HSE06 ΔSCF on r²SCAN geometries run on amorphous InGaZnO4 (cooled at 3 K/ps), metal atom (of those within 4 Å) whose 1s level changes most at interstitial H (charge +1) (remark: not checked against measurements; a learned potential made the glass; most sites include a lasting rearrangement of the glass) finished: intersite spread in the chemical shift of the Zn 2p photoelectron binding energy (1σ, restricted to the 7 sites where that atom is Zn) = 0.36 eV